Simulation summary

Ru7GeSi6 (P4/mmm)
functional: vdW-DF2
near-Fermi-level density of states (DOS, window half-width ≈ 0.4 eV): 0.178 states/eV per atom

Cu4 La3 Pd4 (#71)
functional: HSE06
near-Fermi-level density of states (DOS, window half-width ≈ 0.4 eV): 0.362 states/eV per atom